Computed values

compound & symmetry & case & method & remark & result \\
\hline
beta-Sn & I4$_{1}$/amd, #141 & under uniaxial strain of +3% in the [110] direction & r2SCAN-L & - & density of electronic states g(E) within roughly 0.2 eV on either side of the Fermi level 0.486 states/eV per atom; mean Fermi speed 12.47 10⁵ m/s \\
cubic LaPt$_{4}$Zn & F$\bar{4}$3m, #216 & - & N12 & - & density of electronic states g(E) within roughly 0.2 eV on either side of the Fermi level 0.370 states/eV per atom \\
Mo2InC & R3m & - & BEEF-vdW & - & density of electronic states g(E) within roughly 0.2 eV on either side of the Fermi level 0.625 states/eV per atom; mean Fermi speed 4.185 10⁵ m/s \\
cubic LaYInAl & F$\bar{4}$3m, #216 & fixed LaYInZn cell & MS2 & - & density of electronic states g(E) within roughly 0.2 eV on either side of the Fermi level 0.421 states/eV per atom; mean Fermi speed 4.843 10⁵ m/s \\
orthorhombic TiIr & Cmmm, #65 & +1.5% biaxial strain parallel to (001), zero out-of-plane strain & GAM & - & density of electronic states g(E) within roughly 0.2 eV on either side of the Fermi level 0.880 states/eV per atom; mean Fermi speed 3.485 10⁵ m/s; strain energy 7.685 meV per atom; ⟨σ$_{∥}$⟩ (tension positive) 7.130 GPa \\
hexagonal V$_{4}$InZnC$_{2}$ & P$\bar{6}$m2, #187 & - & r2SCAN & - & density of electronic states g(E) within roughly 0.2 eV on either side of the Fermi level 0.496 states/eV per atom \\
CaLa2Hg3 & P4/mmm & - & LDA & - & density of electronic states g(E) within roughly 0.2 eV on either side of the Fermi level 0.978 states/eV per atom \\
monoclinic ordered Sc$_{2}$P$_{0.5}$As$_{0.5}$Bi & P2/m, #10 & - & r2SCAN & - & density of electronic states g(E) within roughly 0.2 eV on either side of the Fermi level 0.220 states/eV per atom \\
PtAsS & Pmn21 & - & r2SCAN+rVV10 & - & density of electronic states g(E) within roughly 0.2 eV on either side of the Fermi level 0.564 states/eV per atom \\
hexagonal Ti$_{6}$Zn$_{2}$C & P$\bar{6}$2m, #189 & - & PBEsol & - & density of electronic states g(E) within roughly 0.2 eV on either side of the Fermi level 1.284 states/eV per atom; polycrystalline shear modulus in the Voigt-Reuss-Hill approximation 67.58 GPa; VRH-averaged elastic modulus E 174.7 GPa; C$_{11}$ 229.2 GPa; C$_{12}$ 92.70 GPa; C$_{13}$ 92.43 GPa \\
tetragonal Ba$_{2}$GaO$_{4}$ & I4/mmm, #139 & - & r2SCAN & doubtful: two programs disagree under PBEsol & density of electronic states g(E) within roughly 0.2 eV on either side of the Fermi level 1.263 states/eV per atom \\
tetragonal YScIn$_{6}$ & P4/mmm, #123 & - & r2SCAN & - & density of electronic states g(E) within roughly 0.2 eV on either side of the Fermi level 0.516 states/eV per atom \\
tetragonal Ta$_{2}$AuSi & P4/mmm, #123 & - & rVV10 & - & density of electronic states g(E) within roughly 0.2 eV on either side of the Fermi level 0.589 states/eV per atom; mean Fermi speed 4.184 10⁵ m/s \\
tetragonal LaNiSiN & P4/nmm, #129 & - & PBEsol & - & density of electronic states g(E) within roughly 0.2 eV on either side of the Fermi level 0.483 states/eV per atom; polycrystalline shear modulus in the Voigt-Reuss-Hill approximation 70.52 GPa; VRH-averaged elastic modulus E 183.0 GPa; C$_{11}$ 211.1 GPa; C$_{12}$ 108.1 GPa; C$_{13}$ 110.6 GPa \\
hexagonal RuB & P$\bar{6}$m2, #187 & (11$\bar{2}$0)-plane biaxial strain: +2.4% & HLE17 & - & density of electronic states g(E) within roughly 0.2 eV on either side of the Fermi level 0.328 states/eV per atom; mean Fermi speed 5.942 10⁵ m/s \\
B2 RuAl & Pm$\bar{3}$m, #221 & under uniaxial strain of -4.5% in the [111] direction & WC & - & density of electronic states g(E) within roughly 0.2 eV on either side of the Fermi level 0.752 states/eV per atom; mean Fermi speed 5.751 10⁵ m/s; Drude ħω_p (rms average over x, y and z) 7.965 eV; ω$_{p}$ (basal plane) 7.902 eV; Drude plasma frequency for light polarized along c 8.090 eV; direction-averaged ρλ 5.541 10⁻¹⁶ Ω m² \\
orthorhombic AgGeNO & Pmmn, #59 & - & r2SCAN & - & density of electronic states g(E) within roughly 0.2 eV on either side of the Fermi level 0.141 states/eV per atom \\
Hf2ZrNbN4 & Pmmm & - & r2SCAN & - & density of electronic states g(E) within roughly 0.2 eV on either side of the Fermi level 0.329 states/eV per atom \\
trigonal Ru$_{3}$Rh$_{2}$Pt & P3m1, #156 & - & mBEEF & - & density of electronic states g(E) within roughly 0.2 eV on either side of the Fermi level 1.033 states/eV per atom \\
trigonal Zr$_{2}$C & P$\bar{3}$1m, #162 & - & WC & - & density of electronic states g(E) within roughly 0.2 eV on either side of the Fermi level 1.030 states/eV per atom \\
TiTa2C2 & Immm & on the lattice of HfTa2C2 & HSEsol & - & density of electronic states g(E) within roughly 0.2 eV on either side of the Fermi level 0.276 states/eV per atom \\
orthorhombic MgHg$_{2}$S$_{3}$ & Immm, #71 & - & TASK & - & density of electronic states g(E) within roughly 0.2 eV on either side of the Fermi level 0.191 states/eV per atom \\
hexagonal Ti$_{2}$AlN & P6$_{3}$/mmc, #194 & under uniaxial strain of -1% in the [1$\bar{1}$00] direction & HSE06 & - & density of electronic states g(E) within roughly 0.2 eV on either side of the Fermi level 0.350 states/eV per atom; strain energy 1.355 meV per atom; applied uniaxial stress (σ > 0 for tension) -3.351 GPa \\
tetragonal Ti$_{2}$MoNi & P4/mmm, #123 & - & MS1 & - & density of electronic states g(E) within roughly 0.2 eV on either side of the Fermi level 0.900 states/eV per atom; mean Fermi speed 3.160 10⁵ m/s \\
HfAuZn2 & F-43m & on the lattice of HfPdZn2 & HSE06 & - & density of electronic states g(E) within roughly 0.2 eV on either side of the Fermi level 0.278 states/eV per atom; mean Fermi speed 8.318 10⁵ m/s \\
1T-PdSe$_{2}$ & P$\bar{3}$m1, #164 & +1.5% [0001]/[1$\bar{1}$00] shear strain & HISS & - & density of electronic states g(E) within roughly 0.2 eV on either side of the Fermi level 0.257 states/eV per atom; mean Fermi speed 4.515 10⁵ m/s; strain energy 0.327 meV per atom; shear stress σ$_{s}$ 0.397 GPa \\
orthorhombic NbWB$_{2}$ & Pmc2$_{1}$, #26 & - & r2SCAN+SOC & - & density of electronic states g(E) within roughly 0.2 eV on either side of the Fermi level 0.348 states/eV per atom \\
tetragonal YTaGe & P4/nmm, #129 & fixed YZrGe cell & HISS+SOC & - & density of electronic states g(E) within roughly 0.2 eV on either side of the Fermi level 0.754 states/eV per atom \\
cubic TiPdNiAl & F$\bar{4}$3m, #216 & - & OFR2 & - & density of electronic states g(E) within roughly 0.2 eV on either side of the Fermi level 0.837 states/eV per atom; mean Fermi speed 3.040 10⁵ m/s \\
tetragonal VTa$_{2}$B$_{2}$ & P4/mbm, #127 & fixed VMo$_{2}$B$_{2}$ cell & HSE06 & - & density of electronic states g(E) within roughly 0.2 eV on either side of the Fermi level 0.234 states/eV per atom \\
tetragonal EuVNiAs$_{2}$ & I$\bar{4}$m2, #119 & - & PBEsol & - & density of electronic states g(E) within roughly 0.2 eV on either side of the Fermi level 0.777 states/eV per atom; spin polarization near the Fermi level 73.65 %; polycrystalline shear modulus in the Voigt-Reuss-Hill approximation 38.24 GPa; VRH-averaged elastic modulus E 99.02 GPa; C$_{11}$ 147.6 GPa; C$_{12}$ 62.30 GPa \\
trigonal Mo$_{3}$RuN$_{4}$ & P$\bar{3}$m1, #164 & - & HSE06 & - & density of electronic states g(E) within roughly 0.2 eV on either side of the Fermi level 0.511 states/eV per atom \\